Computed values

| compound | case | theory | remark | Rice-Wang change in work of separation per solute atom, solute at its most stable site on either fracture surface (negative if embrittling) [eV] |
|---|---|---|---|---|
| Ti substitution for Ni at the (011) TB in MnP-type NiSi | solute concentration at the boundary of 1 atom/0.66 nm² | RPBE | not checked against measurements | -0.48 |